Simulation summary

Calculations on the (211) surface of MgSnAsP (I212121) with r2SCAN+rVV10 yield a surface energy γ of 0.90 J m⁻². Calculations on La4Re6O19 (I23, No. 197) with DFT (r2SCAN) yield a V/N of 12.8 Å³ per atom. Calculations on Sc3TiN4 (Pm-3m, No. 221) with DFT (r2SCAN) yield a V/N of 10.8 Å³ per atom. Calculations on Tl2CuCdScTe4 (Cm, No. 8) with DFT (r2SCAN) yield an E_form of -0.67 eV/atom. With DFT (r2SCAN), we obtain for BaNbO3 (P6_3/mmc, No. 194) a minimum principal-axis plasma energy ħω_p,min of 1.48 eV, a ratio of the two largest principal plasma energies (smaller/larger) of 1, a flat-surface solar absorptance of 68 %, a daylight transmittance at a film thickness of 10 nm of 90 %, a Q_LSP (−ε′/ε″) at 633 nm of 0.00 and a R at 633 nm of 20 %. With hybrid DFT (HSE06), we obtain for Mg4MnTe4S (I-4, No. 82) a theoretical energy gap of 3.22 eV. Calculations on La7Y2BiP6S2 (R-3, No. 148) with DFT (r2SCAN) yield an E_form of -1.91 eV/atom. Calculations on HfZr2C2 (R-3m, No. 166) with DFT (r2SCAN) yield a current spin polarisation (positive for majority spin) of 0.00 %, a smallest principal plasma frequency of 1.67 eV, a maximum directional plasma frequency ω_p,max of 2.92 eV, a resistivity × mean free path (ρλ) of 26.2 10⁻¹⁶ Ω m², a ρλ along the best axis of 21.6 10⁻¹⁶ Ω m² and a ρλ figure of merit along the least favorable axis of 45.8 10⁻¹⁶ Ω m². With hybrid DFT (HSE06), we obtain for BeTe (F-43m, No. 216) (temperature: 300) a κ_L along the highest-κ_L direction (BTE, HSE06, 300 K) of 87.16 W/m-K, a mean lattice contribution to the thermal conductivity at 300 K with all elements monoisotopic (Boltzmann equation, HSE06) of 189.99 W/m-K, a τ_4ph⁻¹/τ_tot⁻¹ for heat-carrying phonons at T = 300 K (HSE06, Boltzmann equation) of 10.4 %, a κ-weighted median phonon MFP (HSE06, BTE, 300 K) of 186.3 nm, a κ_ph(300 K) along a from HSE06 Boltzmann transport calculations of 87.16 W/m-K and a HSE06-BTE κ_l ∥ b at 300 K of 87.16 W/m-K. Calculations on Cs2TlAs3P4 (Cc) with r2SCAN+rVV10 yield a magnetization M of 0.00 μB per atom. Calculations on LaSc3Te6 (Cmc2_1, No. 36) with hybrid DFT (HSE06) yield a theoretical energy gap of 1.16 eV. Calculations on Ca4CoHf5Ti5SbO28 (P1, No. 1) with r2SCAN+rVV10 yield a V/N of 11.5 Å³ per atom. With HSE06+D3, we obtain for HfTi3O8 (P-4m2, No. 115) a V/N of 11.8 Å³ per atom. Calculations on zinc-blende TlP with HSE06+D3 yield a V/N of 26.2 Å³ per atom. With Boltzmann equation in PET-MAD, on a structure that the potential relaxed and DFT didn't, we obtain for MgZnS2 (I-42d, No. 122) (temperature: 300) a coherence fraction κ_C/κ_L at 300 K (MLIP, BTE) of 1.11 %, a proportion of heat-carrying phonon scattering due to 4-phonon interactions at 300 K (Peierls-Boltzmann equation, machine-learning force field) of 8.4 %, a thermal-conductivity-weighted median phonon mean free path at 300 K from the BTE with a machine-learning interatomic potential of 186.2 nm, a BTE-calculated a-axis lattice thermal conductivity κ_L at T = 300 K using a machine learning potential (MLP) of 16.90 W/m-K, a MLIP-BTE κ_l ∥ b at 300 K of 16.90 W/m-K and a lattice thermal conductivity along [001] at 300 K obtained by solving the BTE with MLIP force constants of 16.79 W/m-K. With DFT (r2SCAN), we obtain for HfPd2Ag3 (P4/mmm) a G of 44.1 GPa and a Young's modulus of elasticity of 120 GPa.